DFT results

Calculations on a polar o-phase (Pca21) ZrO2 (111) film with 5 layers of metal ions and vacuum on both sides (polar axis c, with 2 × (OH⁻ added on the positive face and H⁺ added on the negative face) per 46 Å² cell) with r2SCAN+rVV10 (remark: not checked against measurements; includes the effect of the field from its faces' net charge) yield an excess stress per surface in the direction of the 7.17 Å cell edge (positive values tensile) of 3.55 N/m, an excess stress per surface transverse to the 7.17 Å cell edge (positive values tensile) of 3.04 N/m and a magnitude of the excess stress σ_xy per face (x along the 7.17 Å cell edge) of 0.90 N/m.